crystal	symmetry	theory	result
C12H15ClFN	No. 4	r²SCAN+rVV10	mean Bader charge (C) 0.07 e; mean Bader charge (H) 0.11 e
Rh3PtB2	Pm	r²SCAN	field gradient Vzz (Pt) -11.2 ×10²¹ V/m²; field gradient's asymmetry (Pt) 0.77